r2SCAN meta-GGA gives Ta5GeC4 (space group R3m) an E_form of -0.60 eV per atom.
r2SCAN fit to orders, Monte Carlo gives LuRuO4 (space group P21/c) (transition: Néel) a Néel temperature from energy mapping of 135 K.
In the lab, ZrSi2 (Cmcm) shows a formation enthalpy of -159.4 kJ/mol (orthorhombic, 298 K). r2SCAN meta-GGA gives ZrSi2 (space group Cmcm) an E_form of -0.66 eV per atom.
r2SCAN meta-GGA predicts that CsTbS2 (space group I4/mcm) has an E_form of -1.90 eV per atom.
DFT (PBE) gives C3 Sn1 V5 (space group Pmn2_1) a cell volume per atom of 11.7 A^3/atom.
HSE06 hybrid DFT predicts that Rb3MoI3Br3 (space group R3c) has a calculated minimum direct band gap of 3.49 eV.
HSE06 hybrid DFT gives O5 Te1 Tm4 (space group P-3m1) (remark: 4f levels left out) a calculated minimum direct band gap of 1.17 eV.
r2SCAN+rVV10 gives Co2 Pd1 S3 (space group P4_2/mmc) a largest site-resolved magnetic moment of 2.09 μB, a spontaneous magnetization of 0.00 T and an energy advantage of parallel spin alignment over the best alternative arrangement of -176 meV per magnetic atom.
vdW-DF3-opt2 predicts that Br2 O2 W1 (space group Cc) has a calculated smallest direct bandgap minus fundamental bandgap of an isolated layer of 0.09 eV, an IP of the freestanding monolayer of 6.95 eV, a vacuum level difference across the freestanding monolayer of 0.00 eV, a calculated ΔEg (free-standing 1L − bulk) of -0.03 eV and a 2D magnetization M2D of a freestanding layer of 0 μB per nm².
r2SCAN meta-GGA gives In1 Nb1 Rh2 (space group Fm-3m) a calculated electronic band gap of 0.00 eV.
DFT-LDA gives F2 I1 K2 Na1 (space group P4/mmm) (compare: mixture) a volume V calculated within the local density approximation (LDA) of 21.02 A^3/atom and a LDA formation energy of -2.418 eV per atom.
r2SCAN meta-GGA predicts that Be6B2Se9 (space group P31m) has a density ρ of 4.43 g/cm3, a formation energy with respect to competing phases of 41 meV per atom and a cohesive energy of 4.08 eV per atom.